BLYP+D3 run on orthorhombic lutetium gallium oxide LuGaO3 in Imma, no. 74 finished: mean electron effective mass = 0.39 electron masses